Task: estimate the r2SCAN meta-GGA result for Mo1 Nb1 Ta1 W1 [P4$_2$22].
Answer: N(E) within ~0.4 eV of E$_F$ 0.712 states/eV per atom and ΔE vs. F$\bar{4}$3m order -1.933 meV atom⁻¹

Q: What does r2SCAN+rVV10 give for Bi2 Ge3 Se3 Te3 [R3m]?
A: The N(E) within ~0.4 eV of E$_F$ is 0.196 states/eV per atom.

Task: estimate the HSE06 hybrid DFT result for Al1 Nb2 W12 [I4/m] (+1.5% [110]/[001] shear strain).
Answer: N(E) within ~0.4 eV of E$_F$ 0.477 states/eV per atom, strain energy 1.146 meV atom⁻¹ and shearing stress (τ) 1.586 GPa

Q: What does HSE06 hybrid DFT give for Sc6AsP2Sb3 [C2/m] (-0.5% biaxial strain in the (010) plane)?
A: The N(E) within ~0.4 eV of E$_F$ is 0.143 states/eV per atom, the strain energy is 0.569 meV atom⁻¹ and the mean in-plane stress (negative in compression) is -0.837 GPa.

Task: estimate the r2SCAN meta-GGA result for Al10 Cu2 Mo1 W3 [P4/mmm] ((001) biaxial strain, ε = -0.5%) (remark: doubtful: the average over energy may be far from the value at the Fermi level itself, and can even change the other way).
Answer: N(E) within ~0.4 eV of E$_F$ 0.124 states/eV per atom

Q: What does HSE06 hybrid DFT give for C1 Nb1 [Immm] (keeping the NbB lattice)?
A: The N(E) within ~0.4 eV of E$_F$ is 0.318 states/eV per atom.

Q: What does PBEsol+SOC give for Ga1 Mn6 Pb5 Zr1 [P$\bar{6}$m2] (remark: not the ground state)?
A: The N(E) within ~0.4 eV of E$_F$ is 0.938 states/eV per atom, the maximum local spin moment is 3.339 μB and the largest orbital moment magnitude on any atom is 0.028 μB.

Task: estimate the MS-PBEl result for Ge11 Sn1 [C222] ((010) biaxial strain, ε = -1.5%).
Answer: N(E) within ~0.4 eV of E$_F$ 0.030 states/eV per atom

Task: estimate the DFT-LDA result for Ag13 In3 [Amm2] ([100] axis strained uniaxially by +2%).
Answer: N(E) within ~0.4 eV of E$_F$ 0.292 states/eV per atom

Task: estimate the DFT-LDA result for Al1 Bi2 In5 P4 [P3m1].
Answer: N(E) within ~0.4 eV of E$_F$ 0.160 states/eV per atom

Task: estimate the DFT (PBEsol) result for Co6 W7 [R$\bar{3}$m] ((10$\bar{1}$0) biaxial strain, ε = -1.2%).
Answer: N(E) within ~0.4 eV of E$_F$ 0.869 states/eV per atom, strain energy 5.612 meV atom⁻¹ and mean in-plane stress (negative in compression) -6.502 GPa

Task: estimate the LDA+SOC result for Zr4TaGe3 [I4/mcm].
Answer: N(E) within ~0.4 eV of E$_F$ 0.695 states/eV per atom

Task: estimate the DFT-LDA result for Nb1 Ta1 Te8 V1 W1 [Cm] ((100) biaxial strain, ε = +4.5%).
Answer: N(E) within ~0.4 eV of E$_F$ 0.652 states/eV per atom, spin polarisation in the vicinity of the Fermi level -8.28 % and maximum local spin moment 1.289 μB

Q: What does WC give for As1 Ca1 Cu4 Sb1 [Cmmm] (at a pressure of 6 GPa)?
A: The N(E) within ~0.4 eV of E$_F$ is 0.232 states/eV per atom.

Q: What does DFT (PBEsol) give for Pd2 Pu1 Si2 [I4/mmm]?
A: The N(E) within ~0.4 eV of E$_F$ is 1.683 states/eV per atom.

Task: estimate the LDA+U result for Cu1 Gd1 Mg2 [I4/mmm].
Answer: N(E) within ~0.4 eV of E$_F$ 0.470 states/eV per atom and maximum local spin moment 7.034 μB

Task: estimate the r2SCAN+SOC result for Bi2 Sb1 Te4 [Imma].
Answer: N(E) within ~0.4 eV of E$_F$ 0.352 states/eV per atom

Q: What does DFT (PBEsol) give for Hf1 O8 Ta1 W2 [C2/m] (remark: doubtful: the cells may be in different spin or electronic states, so their differences needn't come from the stated change)?
A: The N(E) within ~0.4 eV of E$_F$ is 0.527 states/eV per atom.

Q: What does r2SCAN+rVV10 give for ordered Hf$_{0.5}$Ti$_{0.5}$Ag$_5$ [I4/mmm] ([001] axis strained uniaxially by +1%)?
A: The N(E) within ~0.4 eV of E$_F$ is 0.542 states/eV per atom, the strain energy is 0.375 meV atom⁻¹ and the tension-positive uniaxial stress is 0.571 GPa.

Task: estimate the HSE06 hybrid DFT result for Hf1 N4 V1 Zr2 [Cm] ([100] axis strained uniaxially by +1.5%).
Answer: N(E) within ~0.4 eV of E$_F$ 0.187 states/eV per atom and maximum local spin moment 1.909 μB

Task: estimate the DFT (PBEsol) result for Cr2 Cu2 S6 Sb1 [C2/m] (spiral order, spins rotating in 120° steps).
Answer: N(E) within ~0.4 eV of E$_F$ 0.215 states/eV per atom, maximum local spin moment 2.361 μB and ΔE relative to the FM-initialised state 142.7 meV per Cr atom

Q: What does BEEF-vdW give for Au2 V1 [Cmcm] (-4.5% strain along the [100] axis, no transverse cell relaxation)?
A: The N(E) within ~0.4 eV of E$_F$ is 0.860 states/eV per atom and the maximum local spin moment is 1.822 μB.

Q: What does r2SCAN+rVV10 give for C$_{42}$H$_{24}$N$_{16}$Se$_2$ [P$\bar{1}$]?
A: The N(E) within ~0.4 eV of E$_F$ is 0.066 states/eV per atom.

Task: estimate the optB88-vdW result for C8H8O2Te2 [P-1] (at 1.5 GPa).
Answer: N(E) within ~0.4 eV of E$_F$ 0.094 states/eV per atom